First-principles data

monoclinic LaPdIn4 [P21/m, No. 11], Ga_In (6-fold site), site fraction 1/16
functional: r2SCAN+D3(BJ)
N(E) within ~0.4 eV of E_F: 0.343 states/eV per atom

perovskite Ti3AlC, Ge_Ti, site fraction 1/24
functional: r2SCAN+SOC
N(E) within ~0.4 eV of E_F: 0.660 states/eV per atom

hexagonal CaPt3Al2 [P6/mmm, No. 191]
functional: LDA
remark: doubtful
N(E) within ~0.4 eV of E_F: 0.260 states/eV per atom

trigonal tantalum diboride [P-3m1, No. 164], Re_Ta, site fraction 1/18
functional: r2SCAN+SOC
N(E) within ~0.4 eV of E_F: 0.329 states/eV per atom

cubic RhZnSn [F-43m, No. 216], Al_Zn, site fraction 1/8
functional: AM05
N(E) within ~0.4 eV of E_F: 0.466 states/eV per atom

AgAl5 [P-3m1], Ni substituting for Al (site 1 of 3), 1 in 20
functional: r2SCAN+rVV10
remark: doubtful
N(E) within ~0.4 eV of E_F: 0.308 states/eV per atom

cubic Au4In7Bi [P-43m, No. 215]
functional: SOGGA
N(E) within ~0.4 eV of E_F: 0.338 states/eV per atom

monoclinic Hf3NbV8 [Cm, No. 8], neutral Vac_Hf (next to 3 Hf, 1 Nb and 12 V), 36 atoms/cell
functional: PBEsol
remark: doubtful: it relaxed to a cell whose proportions differ from the given one's by over 8%
N(E) within ~0.4 eV of E_F: 1.494 states/eV per atom

monoclinic Nb2W5Mo5 [C2/m, No. 12], neutral V_W (next to 6 Mo and 2 W), 36 atoms/cell
functional: PBEsol
N(E) within ~0.4 eV of E_F: 0.581 states/eV per atom

cubic V2WFe [Fm-3m, No. 225], Mn_V, site fraction 1/16
functional: r2SCAN
remark: doubtful
N(E) within ~0.4 eV of E_F: 0.621 states/eV per atom
spin polarization near the Fermi level: 16.69 %
maximum site-projected spin moment: 2.571 μ_B

Ba4SrGaAl5 [P-6m2]
functional: HSE06
N(E) within ~0.4 eV of E_F: 0.586 states/eV per atom

tetragonal Nb8RhCo2Sb4 [I-42m, No. 121], neutral V_Sb, 30 atoms/cell
functional: r2SCAN
N(E) within ~0.4 eV of E_F: 0.793 states/eV per atom

tetragonal V2PdAu5 [I4/mmm, No. 139]
functional: HSEsol
N(E) within ~0.4 eV of E_F: 0.385 states/eV per atom
spin polarization near the Fermi level: 33.10 %
maximum site-projected spin moment: 2.677 μ_B

orthorhombic Zr3Ti4As4 [Immm, No. 71], Ge_As (8-fold site), with 8.33% germanium
functional: BEEF-vdW
N(E) within ~0.4 eV of E_F: 0.726 states/eV per atom

Pt5CdP [P4/mmm], Ga substituting for Cd, 1 in 4
functional: PBEsol
N(E) within ~0.4 eV of E_F: 0.392 states/eV per atom

monoclinic Y4Ni3PdSi2 [Cm, No. 8]
functional: r2SCAN
N(E) within ~0.4 eV of E_F: 0.636 states/eV per atom
formation energy referenced to the Immm phases of Y2Ni2Si and Y2Pd2Si: 3.141 meV/atom

NbTe5 [Cmcm], Ta substituting for Nb, 1 in 6
functional: rVV10
N(E) within ~0.4 eV of E_F: 0.519 states/eV per atom

rhombohedral Mg4Pd5Bi4 [R3m, No. 160], In_Mg (13-fold site), with 25% indium
functional: MS-B86bl
N(E) within ~0.4 eV of E_F: 0.331 states/eV per atom

monoclinic Pd4CuIn [C2/m, No. 12], Pt_Pd (next to 2 Cu, 3 In and 7 Pd), site fraction 1/24
functional: optB88-vdW
N(E) within ~0.4 eV of E_F: 0.530 states/eV per atom

orthorhombic scandium monosilicide [Pnma, No. 62], Al_Si, site fraction 1/16
functional: AM05
N(E) within ~0.4 eV of E_F: 0.544 states/eV per atom

trigonal ruthenium(III) iodide [P-31m, No. 162], Sn_Ru, site fraction 1/6
functional: rVV10
N(E) within ~0.4 eV of E_F: 0.954 states/eV per atom
spin polarization near the Fermi level: -25.43 %
total spin moment per cell: 3.625 μ_B
maximum site-projected spin moment: 0.603 μ_B

CdI2-type zirconium ditelluride, Ta_Zr, site fraction 1/9
functional: rev-vdW-DF2
N(E) within ~0.4 eV of E_F: 0.399 states/eV per atom

hexagonal YRh2Zn3 [P6/mmm, No. 191], neutral V_Y, 36 atoms/cell
functional: HSEsol
N(E) within ~0.4 eV of E_F: 0.379 states/eV per atom

trigonal tantalum disilicide [P3112, No. 151], Mo_Si, site fraction 1/18
functional: r2SCAN
N(E) within ~0.4 eV of E_F: 0.333 states/eV per atom

Cu8Ni4In3Sn [I4mm]
functional: SOGGA11
N(E) within ~0.4 eV of E_F: 0.448 states/eV per atom

rhombohedral In3Se2S2 [R3m, No. 160], neutral V_S (site 1 of 2), 28 atoms/cell
functional: HSE12s
N(E) within ~0.4 eV of E_F: 0.191 states/eV per atom

Mg2LaAg [F-43m], neutral Ag vacancy, 64-atom cell
functional: HISS
N(E) within ~0.4 eV of E_F: 0.536 states/eV per atom

tetragonal VPt2Pd [P4/mmm, No. 123]
functional: HSE03
N(E) within ~0.4 eV of E_F: 0.577 states/eV per atom
spin polarization near the Fermi level: 24.83 %
maximum site-projected spin moment: 1.952 μ_B

Hf2V3Rh [R-3m], Sc substituting for Hf, 1 in 8
functional: r2SCAN
remark: doubtful: the average over energy may be far from the value at the Fermi level itself, and can even change the other way
N(E) within ~0.4 eV of E_F: 0.884 states/eV per atom

tetragonal CeNiB4 [I4/mmm, No. 139]
functional: WC
N(E) within ~0.4 eV of E_F: 0.870 states/eV per atom

MgIrPtZn [F-43m], Ag substituting for Pt, 1 in 8
functional: HSE06
N(E) within ~0.4 eV of E_F: 0.222 states/eV per atom

rhombohedral YZr2Cu9 [R-3m, No. 166]
functional: MS0
N(E) within ~0.4 eV of E_F: 0.652 states/eV per atom